cuprite (red copper oxide), magnesium-magnesium pair (Mg<sub>Cu</sub>–Mg<sub>Cu</sub>), in the q = +2 charge state; r²SCAN (remark: such values missed their lab check, which had only other elements); Cu 2p E<sub>B</sub>(defective) − E<sub>B</sub>(pristine) in the initial-state picture for an atom 2.8 Å from the defect centre 1.03 eV; Cu 2p E<sub>B</sub>(defective) − E<sub>B</sub>(pristine) in the initial-state picture for an atom 3.0 Å from the defect centre 1.06 eV; copper 2p initial-state core-level shift (CLS) in binding energy with respect to the pristine crystal, for the one atom with the lower value among 2 inequivalent types 3.4 Å from the center of the defect 0.37 eV; initial-state chemical shift of the copper 2p binding energy, referenced to the perfect lattice, for the atom with the higher value of 2 distinct kinds lying 3.4 Å from the centre of the defect 1.06 eV; copper 2p initial-state core-level shift (CLS) in binding energy with respect to the pristine crystal, for the one atom with the lower value among 2 inequivalent types 4.4 Å from the center of the defect 1.00 eV; initial-state chemical shift of the copper 2p binding energy, referenced to the perfect lattice, for the atom with the higher value of 2 distinct kinds lying 4.4 Å from the centre of the defect 1.06 eV